formula	symmetry	system	method	remark	result
Sn6Ge5Pb	P3m1	-	PBEsol	-	enthalpy of formation 0.14 eV atom⁻¹
Y2S2Te	I4/mmm	-	PBEsol	-	volume per atom 26.0 A^3/atom
CaPdS2O	Cmcm	on the lattice of SrPdS2O	r2SCAN	-	density of electronic states g(E) within roughly 0.2 eV on either side of the Fermi level 0.400 states/eV per atom
KLiNb2Se6	R3	-	SevenNet-0 (machine-learned potential)	-	volume per atom 29.0 A^3/atom
TaIrGe	P-42m	-	PET-OMat-S (machine-learned potential)	-	bulk modulus B 174 GPa
AlB4N5	I-4	-	HSE06	-	computed band-gap energy 5.30 eV
Mo4AlGeC2	P-6m2	-	HSE06	without LO-TO splitting	highest phonon wavenumber at q = 0 (without LO–TO splitting) 626 cm⁻¹
FeSi5	I4/mcm	-	LDA	-	computed band-gap energy 0.00 eV
Ga2TeS	P4/mmm	-	WC	-	density of electronic states g(E) within roughly 0.2 eV on either side of the Fermi level 0.345 states/eV per atom; mean magnitude of the group velocity on the Fermi surface 9.048 10⁵ m/s
MgCd7O8	Cm	-	PBEsol	-	volume per atom 15.7 A^3/atom
V2CrRu9	P4/mmm	-	PBEsol+DMFT	-	max. long-lived d moment (PM state) 0.443 μB; maximum instantaneous local moment of a d shell 2.121 μB; mass enhancement m*/m 1.252
MgZn3O4	Pm	uniaxial [001] strain of -1.5%	PBEsol	doubtful	relative permittivity ε_r (electronic contribution, averaged over directions) 4.412; n_∞ (orientational average) 2.100